First-principles data

Within GGA-PBEsol, rhombohedral BaSrAgGe in R3m, No. 160 is found to have a N(E) within ~0.2 eV of EF of 0.883 states/eV per atom, a mean Fermi velocity ⟨vF⟩ of 2.301 10⁵ m/s, a Hill shear modulus of 7.81 GPa, an E_Hill of 20.43 GPa, an elastic stiffness constant C11 of 50.41 GPa and an elastic stiffness constant C12 of 11.40 GPa.

Within r2SCAN meta-GGA, CrMn2Ga in Fm-3m (remark: doubtful: the run may have ended in a false, metastable or unconverged electronic or spin state) is found to have an a of 6.267 Å, a crystallographic density Dx of 6.250 g/cm^3 and a ⟨dNN⟩ of 2.714 Å.